Simulation summary

Within HSE, Cr on Ga's site in zinc-blende GaAs [F-43m] (charge -1, 4 unpaired electrons) (remark: rough, as its electronic state depends on the k-points) is found to have a Cr-As bond length (4 nearest As atoms) of 2.49 Å and a k_stretch(Cr–As) for the 4 nearest As atoms of 6.0 eV/Å².

Within r²SCAN, Cr_B in zinc-blende boron arsenide (defect charge +1, spin magnetic moment 2 μ_B) is found to have a Cr-As bond length (4 nearest As atoms) of 2.30 Å and a k_stretch(Cr–As) for the 4 nearest As atoms of 12.5 eV/Å².